First-principles data

| Compound | Space group | Case | Functional | Static permittivity |
|---|---|---|---|---|
| ordered ZnS0.5Se0.5 | P3m1 | biaxial ε_∥ = +1.5%, (0001) plane | PBEsol | 10.0 |